According to MACE-MPA-0 (machine-learned potential), B1 indium nitride (using the HfN cell parameters) has a polycrystalline P-wave velocity of 7.269 km/s, a polycrystalline transverse sound velocity of 3.838 km/s and a Θ$_D$ (elastic) of 563.6 K. Experiment gives unstrained InN (P63mc) a Debye temperature of 674 K (300 K).

At the revTPSS level, ScInGa$_2$O$_6$ in R3 (R3 chemical order, 50% hetero-pairs) (remark: doubtful: it includes the strain energy of another functional's geometry) shows a formation energy from the elements of -2.19 eV atom⁻¹.